First-principles data

r2SCAN on HSE06 geometries run on h-BN (P63/mmc), C on B's site next to C on B's site, at the measured lattice, charge +1, spin 1/2, about C2v symmetry, nucleus: B with 3 N at 1.43 to 1.47 Å, 2.51 Å from the atom with the most spin, mean of 2 alike finished: ¹¹B nuclear quadrupole coupling eQV_zz/h = 3.53 MHz, integrated spin magnetization in the atom's Voronoi volume = 0.020 electrons